Calculated properties

triclinic La4Be5B11O27F (P1), wavelength: 1064 by at 1064 nm, r2SCAN carried to HSE06's gap by Miller's rule => maximum phase-matched effective nonlinear coefficient at 1064 nm 0.53 pm/V, phase-matched figure of merit d_eff²/n³ at 1064 nm 0.05 pm²/V², d_powder(1064 nm) 0.82 pm/V, maximum SHG coefficient d for parallel pump and harmonic polarizations at 1064 nm 1.26 pm/V